First-principles data

* methylated a-SiO2 (SiOCH model) with 2.8 Si-CH3 and 1.4 OH per nm², reaction O-H* + AlCl3 → O-AlCl2* + HCl, lateral cell area: 1.45 nm²: r2SCAN+rVV10 (remark: one patch of a glass that a learned potential made; the slab may have a lower form) H–Cl separation at the saddle point for the bond that forms 1.36 Å, Al–O separation at the saddle point for the bond that forms 1.73 Å, O–H separation at the saddle point for the bond that breaks 1.62 Å, Al–Cl separation at the saddle point for the bond that breaks 2.43 Å, lower bound on the saddle-point imaginary frequency 209 cm-1, ZPE(TS) − ZPE(separated reactants) -0.08 eV